First-principles data

r²SCAN run on Fe2Co5Ni3 (C2/m) finished: average DOS within approximately ±0.2 eV of the Fermi level = 0.836 states/eV per atom, spin polarization ratio near the Fermi energy = -65.72 %, maximum site-projected spin moment = 2.852 μ_B
r²SCAN run on Cd2Sn3O8 (C2/m) finished: shear modulus (VRH average) = 36.12 GPa, E_Hill = 98.30 GPa, Voigt-Reuss-Hill Poisson ratio ν_VRH = 0.361, polycrystalline longitudinal sound velocity = 5.004 km s⁻¹, S-wave velocity of the polycrystalline material = 2.336 km s⁻¹
MACE-MPA-0 (machine-learned potential) run on Au5PbGe (P4/mmm) finished: bulk modulus B = 83 GPa
PBEsol run on Co6NiTa2V2 (P3m1), -1.5% biaxial strain in the (0001) plane finished: average DOS within approximately ±0.4 eV of the Fermi level = 0.875 states/eV per atom, energy relative to the unstrained structure = 8.235 meV per atom, mean in-plane normal stress in the tension-positive convention = -7.510 GPa
PBEsol run on Ba2SrHf3O9 (P4/mmm), P = 4.5 GPa finished: calculated Eg^dir = 3.921 eV
TM run on Sc4PtAu2Ga (R-3m) finished: average DOS within approximately ±0.2 eV of the Fermi level = 0.682 states/eV per atom
TPSS run on Sc2Pt8As (P4/mmm) finished: average DOS within approximately ±0.4 eV of the Fermi level = 0.402 states/eV per atom
OFR2 run on Pt3SeS3Te2 (P3m1), P3m1 order with 0% unlike pairs (remark: doubtful: it includes the strain energy of another functional's geometry) finished: energy per atom referenced to the P3m1-ordered phase with 33% unlike pairs = 5.970 meV per atom